Calculated properties

Formula, Space group, Case, Method, Remark, Work function [eV]
MnFe2Pt8, C2/m, "(100) surface, 13.3 Å film", r2SCAN meta-GGA, -, 4.5
Fe₂C (iron carbide), "Pbcm, No. 57", "(0 1 0) slab, slab thickness = 4.9 Å", r2SCAN meta-GGA, -, 4.8
Ti₄MoN₄ (titanium molybdenum nitride), "I4/m, No. 87", "(0 0 1) slab, slab thickness = 8.4 Å", r2SCAN+SOC, -, 3.1
HfTaN (hafnium tantalum nitride), "P4/nmm, No. 129", "(1 0 0) slab, slab thickness = 4.9 Å", DFT (PBEsol), -, 3.4
intermetallic AgIn₅, -, "slab model of the (010) surface, approximately 13 Å thick, with Cd on the outermost In sites", HSE06 hybrid DFT, -, 4.0
(112̄0) intermetallic BaIrNiZn surface, "R3m, No. 160", slab thickness = 8.5 Å, BEEF-vdW, -, 3.4
FeNiTe (iron nickel telluride), "P3̄m1, No. 164", "2D sheet, 1-layer-thick film", r2SCAN+rVV10, doubtful, 4.2
(1 0 1) intermetallic Nb₅Mo₄Cu surface, "P4/mmm, No. 123", slab thickness = 9.4 Å, DFT-LDA, -, 3.4
V3Mo2Ru, P4/mmm, "(101) surface, 11.4 Å film", r2SCAN meta-GGA, -, 3.8
(1 1 0) intermetallic Nb₅W₃ surface, "P4/mmm, No. 123", slab thickness = 11.4 Å, DFT (PBEsol), -, 4.6
(101̄0) intermetallic Hf₃Ir₂CuAl₃ surface, "P6̄2m, No. 189", slab thickness = 6.2 Å, DFT (PBEsol), -, 4.2
HfZrCuSi4, Cmcm, "(001) surface, 3.7 Å film", DFT (PBEsol), -, 4.4
(1 1 0) intermetallic Cr₈Ru surface, "I4/mmm, No. 139", slab thickness = 18.1 Å, DFT (PBEsol), -, 5.0
K2VBr6, Fm-3m, "(111) surface, 5.9 Å film", r2SCAN meta-GGA, "doubtful: the run may have ended in a false, metastable or unconverged electronic or spin state", 6.1
intermetallic GdPdAl, -, "slab model of the (101̄0) surface, thickness: approx. 12 Å", r2SCAN meta-GGA, -, 2.9
PtInF₆ (platinum indium fluoride), "C2/m, No. 12", "2D sheet, 2-layer-thick film", HSE06+D3(BJ), -, 6.6
Hf2Zr2CN, Cmmm, "(100) surface, 3.8 Å film", r2SCAN+SOC, -, 3.7
(1 1 0) intermetallic Y₃Ag₂In surface, "P4/mmm, No. 123", slab thickness = 5.1 Å, r2SCAN meta-GGA, -, 3.4
(1 1 0) intermetallic VNiGa surface, "I4mm, No. 107", slab thickness = 15.1 Å, r2SCAN meta-GGA, -, 4.5
PtNi₃Si₄ (platinum nickel silicide), "P2₁/m, No. 11", "(0 1 0) slab, slab thickness = 8.5 Å", DFT (PBEsol), -, 4.8
LaPt, Fm-3m, "(110) surface, 12.6 Å film", r2SCAN meta-GGA, -, 3.1
(112̄0) intermetallic YGa₃Al₂ surface, "P3̄m1, No. 164", slab thickness = 4.5 Å, HSE06 hybrid DFT, doubtful, 4.1
AuCuIn, I4/mmm, "(001) surface, 6.8 Å film", HSE06 hybrid DFT, doubtful, 4.1
(0 1 0) intermetallic Sr₂CaAu surface, "Pnma, No. 62", slab thickness = 15.5 Å, DFT (PBEsol), -, 2.6